Simulation summary

Calculations on a two-dimensional (2D) nanosheet of GaSe with PET-OMAD-S+D3(BJ) (machine-learned potential) yield a formation energy from the elements of -0.43 eV/atom.
With SCAN, we obtain for Re6GaIr (space group P4/mmm) (1 + 1 superlattice) (remark: doubtful: it includes the strain energy of another functional's geometry) a formation energy from the elements of 0.09 eV/atom.